Hf2Cl4I3Br [P1] was studied in DFT (LDA) (remark: doubtful: it includes the strain energy of another functional's geometry), where its mixing energy relative to HfCl2Br2 and HfCl2I2 in the P2/c structure equals 1.330 meV per atom.
Hf2Cl4IBr3 [P1] was studied in DFT (LDA) (remark: doubtful: it includes the strain energy of another functional's geometry), where its mixing energy relative to HfCl2Br2 and HfCl2I2 in the P2/c structure equals 1.545 meV per atom.